First-principles data

When NbInBa2O6 (No. 123) is calculated with DFT (r2SCAN), the average Bader charge of Ba is 1.59 e, the average Bader charge of In is 1.96 e, the average Bader charge of Nb is 2.84 e and the average Bader charge of O is -1.33 e.
When C20H22CuO4 (No. 2) is calculated with r2SCAN+rVV10, the average Bader charge of Cu is 1.20 e, the average Bader charge of H is 0.03 e, the average Bader charge of C is 0.14 e and the average Bader charge of O is -1.17 e.
We ran r2SCAN+rVV10 on C6H4Br2O (P21/c) and found that its average Bader charge of C is 0.07 e, its average Bader charge of H is 0.23 e, its average Bader charge of O is -1.22 e and its average Bader charge of Br is -0.07 e.
We ran DFT (r2SCAN) on ZnIrMgSc (No. 216) and found that its average Bader charge of Sc is 1.56 e, its average Bader charge of Mg is 1.59 e, its average Bader charge of Ir is -2.48 e and its average Bader charge of Zn is -0.67 e.